Computed values

Calculations on MnAgZn4 (space group P4/mmm) with r²SCAN yield a permittivity at 633 nm (ε1) of -9.3 and a permittivity at 633 nm (ε2) of 21.
Calculations on La3Mg (space group I4/mmm) with r²SCAN yield a permittivity at 633 nm (ε1) of -17 and a permittivity at 633 nm (ε2) of 20.
Calculations on Ba3Zn4Al4 (space group I-43m) with r²SCAN yield a permittivity at 633 nm (ε1) of 0.30 and a permittivity at 633 nm (ε2) of 18.
With r²SCAN, we obtain for Cu11Sb3 (space group Amm2) a permittivity at 633 nm (ε1) of -7.3 and a permittivity at 633 nm (ε2) of 26.